Simulation summary

## TlTaO4 (P2/c)
DFT (r2SCAN) results
formation energy from the elements: -2.2 eV/atom

## AgCd2AlSe4 (Cm)
AM05 results
theoretical band gap: 0.3 eV

## FeCo10Ni (Pmm2)
PBEsol+DMFT results
largest screened d-shell local moment in the paramagnetic phase: 1.467 Bohr magnetons
maximum equal-time d-shell moment: 2.248 Bohr magnetons
quasiparticle mass renormalisation: 2.097

## CsMnVF6 (P312)
DFT (PBEsol) results
formation energy from the elements: -2.6 eV/atom

## VPd5 (Cmmm), -0.8% biaxial strain in the (100) plane
MEAM (force field) results
strain-induced change in total energy: 1.100 meV/atom
direction-averaged in-plane stress σ_ip (positive for tension): -1.508 GPa

## CsSnBiBr6 (P312)
DFT (r2SCAN) results
mean atomic volume: 44 Å^3/atom

## PtNiSi2 (Pm), biaxially strained by +0.8% in the (001) plane
DFT (r2SCAN) results
electronic density of states near the Fermi level (within about 0.4 eV): 0.267 states/eV per atom
strain-induced change in total energy: 1.552 meV/atom
direction-averaged in-plane stress σ_ip (positive for tension): 2.311 GPa

## nickeline (nickel arsenide) (P63/mmc), biaxially strained by +0.75% in the (0001) plane
DFT (r2SCAN) results
lattice parameter along the a axis: 3.629 Å
lattice parameter c: 4.978 Å
theoretical density: 7.816 g/cm^3
mean nearest-neighbor separation: 2.437 Å
shortest As nearest-neighbour distance: 2.437 Å
maximum distance from As to its first-shell neighbors: 2.437 Å
observed: unstrained NiAs (NiAs type, P63/mmc): a = 3.6, c = 5.01 Å; unstrained NiAs (nickeline, P63/mmc): density 7.78 g/cm³ (specific gravity)

## ScBiO3 (Cc)
DFT (PBEsol) results
shortest Sc nearest-neighbour distance: 2.070 Å
maximum distance from Sc to its first-shell neighbors: 2.146 Å

## KReBr6 (R-3)
PBEsol+SOC results
electronic density of states near the Fermi level (within about 0.2 eV): 0.568 states/eV per atom
maximum atom-resolved spin moment: 1.404 Bohr magnetons
largest single-atom μ_orb (magnitude): 0.181 Bohr magnetons

## FeCo2Pd (P3m1)
DFT (PBEsol) results
formation energy from the elements: 0.1 eV/atom

## MgAuSb (F-43m), -2% biaxial strain in the (001) plane
DFT (r2SCAN) results
theoretical density: 8.528 g/cm^3
mean nearest-neighbor separation: 2.790 Å
shortest Au nearest-neighbour distance: 2.790 Å
maximum distance from Au to its first-shell neighbors: 2.790 Å
(001) out-of-plane strain: 2.592 %